{"formula": "Li8TlPb2BiO12", "sg": "P2", "xc": "G0W0 with spin-orbit coupling", "computed band gap [eV]": 2.21}
{"formula": "monoclinic NaAgGa2O4", "sg": "P21, no. 4", "xc": "HSE06", "computed band gap [eV]": 2.59}